According to ωB97M-V//ωB97X-D3(BJ), the gas-phase ion-pair formation e⁻ + SiHEt → SiEt⁺ + H⁻ + e⁻ (remark: not checked against measurements) has a thermochemical onset at 0 K of 9.07 eV.